DFT results

According to LDA, InGa3Se4 [No. 8] has a me* of 0.10 m_e.

At the r2SCAN level, BaSn2O3 [No. 63] shows a me* of 0.24 m_e.

At the r2SCAN level, Li2Sr2AsP [No. 26] shows a me* of 0.47 m_e.

According to HISS, LiTaIrAl [No. 216] has a me* of 0.36 m_e.